Computed values

An O atom (bonded to 1 In, 1 Ga and 1 Zn at 1.84 to 2.17 Å) in amorphous InGaZnO$_{4}$ generated with a cooling rate of 270 K/ps (melt-quench model no. 2, without defects) was studied in HSE06 on r²SCAN geometries (remark: such values missed their lab check; a learned potential made the glass), where its ¹⁷O QCC (C_Q) equals 6.07 MHz.